Calculated properties

| Formula | Symmetry | System | Theory | Remark | Result |
|---|---|---|---|---|---|
| In$_3$GaAlAs$_5$ | Imm2, #44 | - | DFT-PBEsol | - | Θ$_D$ (elastic) 273.0 K |
| Sr2NCl | R-3m | - | DFT-r2SCAN | - | minimum optical phonon frequency ω$_{min}$ at the Γ point (imaginary modes negative) 108.5 cm-1; average lattice thermal conductivity at room temperature 4.257 W/(m·K); phonon thermal conductivity κ$_{ph}$ in the plane normal to c at room temperature 5.163 W/(m·K); lattice contribution to the c-axis thermal conductivity at room temperature 2.446 W/(m·K); κ$_l$,avg (300 K, no isotope scattering) 4.340 W/(m·K) |
| ZrV$_2$N | P4/nmm, #129 | - | PET-MAD-S 1.6 (machine-learned potential) | - | minimum optical phonon frequency ω$_{min}$ at the Γ point (imaginary modes negative) 105.2 cm-1 |
| Nb$_3$In | Pm$\bar{3}$n, #223 | under 12 GPa | DFT-r2SCAN | - | DOS near E$_F$ (about ±0.2 eV) 1.364 states/eV per atom |
| Sc$_4$Te$_5$S | P$\bar{1}$, #2 | - | PET-OMAD-S (machine-learned potential) | - | bulk modulus K 45 GPa |
| Ti$_4$Ta$_4$Se$_3$S | I4mm, #107 | - | rVV10 | - | V/N 18.8 Å³ per atom |
| NaSr$_2$AcTe$_3$Se | Pm, #6 | - | MACE-MPA-0 (machine-learned potential) | - | S-wave velocity of the polycrystalline material 1.959 km s⁻¹; Θ$_D$ (elastic) 196.6 K |
| Ga$_5$AlNP$_5$ | Cm, #8 | - | DFT-r2SCAN | - | formation energy per atom -0.46 eV per atom |
| Ga$_4$PAsSb$_2$ | Pmm2, #25 | - | DFT-PBEsol | - | formation energy per atom -0.19 eV per atom |
| SrRu$_2$Ge$_2$ | I4/mmm, #139 | - | optPBE-vdW | - | DOS near E$_F$ (about ±0.2 eV) 0.453 states/eV per atom |
| LaAuCdGe$_2$ | I$\bar{4}$m2, #119 | - | DFT-HSE06 | doubtful: it includes the strain energy of another functional's geometry | formation energy per atom -0.54 eV per atom |
| AuRhS2 | R-3m | - | DFT-PBEsol | - | V/N 18.5 Å³ per atom |